Simulation summary

Pt$_2$PdNi$_4$ in R3m, without spin polarization; DFT-HSE06; calculated VBM–CBM gap 0.00 eV
NiNb2Se6 in C2/m; HISS; calculated VBM–CBM gap 0.00 eV